Calculated properties

[rev-vdW-DF2//r2SCAN+rVV10] amorphous SiO2 with 4.1 OH per 100 Å² of surface, reaction O-H* + Ru(EtCp)2 → O-Ru(EtCp)* + EtCpH (Ru(EtCp)2 = bis(ethylcyclopentadienyl)ruthenium) at a full inhibitor layer of acetic acid (bound by AcOH + OH* → C2H3O2* + H2O; 3.4 per nm²), less one molecule per cell,, 1.45 nm² cell (remark: not checked against measurements; one patch of a glass that a learned potential made; the slab has a lower form): apparent barrier (transition state vs. separated reactants) = 1.18 eV, E_TS − E_IS, with the adsorbed state as initial state (IS) = 1.87 eV, ΔE_r for forming the adsorbed products from the non-interacting reactants = 0.50 eV, net reaction energy with reactants and products at infinite separation = 1.74 eV
[r2SCAN+rVV10] bare (110) face of tungsten, reaction Hf(OtBu)4 → Hf(OtBu)3* + OtBu* (Hf(OtBu)4 = tetrakis(tert-butoxo)hafnium) at a full inhibitor layer of butylphosphonic acid (bound by BuPO3H2 → PC4H10O3* + ½ H2; 5.4 per nm²), less one molecule per cell,, 1.48 nm² cell (remark: not checked against measurements; a surface atom is drawn up, over an unknown barrier; from a constrained structure, not a true saddle; the inhibitors move aside, over an unknown barrier; the reference layer relaxed to a lower form): apparent barrier (transition state vs. separated reactants) = 9.54 eV, E_TS − E_IS, with the adsorbed state as initial state (IS) = 10.41 eV, transition-state energy difference between the inhibited and uninhibited surfaces (inhibited − uninhibited, each at its best site) = 12.45 eV
[optB88-vdW//r2SCAN+rVV10] amorphous Al2O3 with 7.2 OH per 100 Å² of surface, reaction Mo(CO)6 → Mo(CO)5* + CO at a full inhibitor layer of isopropanol (bound by iPrOH + OH* → C3H7O* + H2O; 3.6 per nm²), 1.11 nm² cell (remark: not checked against measurements; a surface atom is drawn up, over an unknown barrier; from a constrained structure, not a true saddle; one patch of a glass that a learned potential made; the slab has a lower form): apparent barrier (transition state vs. separated reactants) = 3.69 eV, E_TS − E_IS, with the adsorbed state as initial state (IS) = 4.30 eV
[r2SCAN+rVV10] amorphous HfO2 with 6.7 OH per nm², reaction HfCl4 → HfCl3* + Cl* at a full inhibitor layer of 2,2,6,6-tetramethyl-3,5-heptanedione (enol) (bound by Hthd + OH* → C11H19O2* + H2O; 1.7 per nm²), less one molecule per cell,, 1.19 nm² cell (remark: not checked against measurements; one patch of a glass that a learned potential made): apparent barrier (transition state vs. separated reactants) = -2.31 eV, E_TS − E_IS, with the adsorbed state as initial state (IS) = 0.36 eV, transition-state energy difference between the inhibited and uninhibited surfaces (inhibited − uninhibited, each at its best site) = -0.04 eV, ΔE_r for forming the adsorbed products from the non-interacting reactants = -2.83 eV
[rev-vdW-DF2//r2SCAN+rVV10] bare (0001) face of ruthenium, reaction C4H10O3P* + H2 → BuPO3H2 + H* at a full inhibitor layer of butylphosphonic acid (bound by BuPO3H2 → PC4H10O3* + ½ H2; 5.7 per nm²), 1.57 nm² cell (remark: r2SCAN+rVV10 missed its lab check on layers' densities and losses): apparent barrier (transition state vs. separated reactants) = 0.70 eV, ΔE_r for forming the adsorbed products from the non-interacting reactants = 0.55 eV, reaction energy from the separated reactants to the separated products, with the surface annealed = 0.81 eV
[rev-vdW-DF2//r2SCAN+rVV10] TiN(111), with a full layer of O in the places of the next N, and H on one O in three, carrying the product of O-H* + MoO2Cl2 → O-MoO2Cl* + HCl, reaction MoO2Cl* + H2 → MoHO2* + HCl, 0.93 nm² cell (remark: not checked against measurements; a structure isn't fully relaxed): apparent barrier (transition state vs. separated reactants) = 1.61 eV, ΔE_r for forming the adsorbed products from the non-interacting reactants = 1.09 eV, reaction energy for desorption of the gaseous product = 0.28 eV
[rev-vdW-DF2//r2SCAN+rVV10] Si(100)-(2×1) slab fully Cl-capped at the dimers, one Cl per dimer atom, etch step (*Si)GeCl3 + Cl(g) → *Si• + GeCl4(g) (Cl• breaking the last Ge-Si back bond, from the Ge side; once the site has reacted with 2 Cl2; Ge in place of the reacting Si atom), 1.18 nm² cell (remark: r2SCAN+rVV10 missed its lab check on barriers; a lower path may exist; includes the strain of a crowded layer; semilocal DFT tends to lower or remove radicals' barriers; without the halogen atom's spin-orbit coupling): energy of the transition state relative to the isolated reactants = -0.18 eV
[r2SCAN+rVV10] amorphous hydrogenated silicon nitride (SiN:H) with 20 atomic percent hydrogen (simulation cell Si44N62H26), reaction Si-H + H2 → Si-H + H2 of one molecule with one Si-H bond, at one 1.45 Å bond picked as typical, with the attacked Si bonded to 1 H and 3 N, and the leaving H to 1 Si (remark: barely checked against measurements; the glass is a bond-switching model; probably about 0.2 eV too low, to judge by coupled cluster on molecules; a higher saddle may lie on the way): E(TS) − E(free molecule) − E(empty glass) = 2.66 eV, E_a (from the molecule's lowest state next to the bond) = 2.14 eV